Formula, Case, Theory, Remark, C_Q (e²qQ/h) of ¹⁷O [MHz]
underdense amorphous InGaZnO4 of density 5.24 g/cm³, "O atom (bonded to 1 In, 1 Ga and 1 Zn; 2.82 Å from the defect) at an O vacancy holding one H (charge -1; as H on metal; the missing O was bonded to 2 Ga and 1 Zn; nearest metals Zn at 1.5 Å, Ga at 1.7 Å, Ga at 2.1 Å, In at 3.3 Å and In at 3.8 Å)", LAK on r²SCAN geometries, "such values missed their lab check; a learned potential made the glass; metals trap two of the electrons, and in HSE06 such forms are almost never as stable as charge +1", 5.13